r2SCAN+rVV10 run on K2CdO2 [Pbcn] finished: formation energy per atom = -1.3 eV/atom